Computed values

We ran DFT-PBE on TiNb2CN2 in I4mm (-1.6% uniaxial strain along [001]) and found that its lattice constant a is 3.119 Å, its lattice constant c is 12.95 Å, its density is 7.215 g/cm³, its mean distance to the nearest neighbour is 2.126 Å, its shortest distance from Nb to its first shell of neighbours is 2.162 Å and its longest distance from Nb to its first shell of neighbours is 2.236 Å.